Computed values

At the rev-vdW-DF2 level, the elementary step MoO(NH3)* → Mo(NH3)* + O* on β-Mo2N(001) (Mo/N termination) (remark: this method missed its lab check) shows a forward activation barrier from the adsorbed reactant of 1.19 eV. According to optB86b-vdW, an antiparallel bilayer of WSi2N4 in AbBcBbA BaAcAaB stacking (site order: bottom to top, uppercase = anion) (remark: not checked against measurements) has a calculated electronic band gap of 2.0 eV.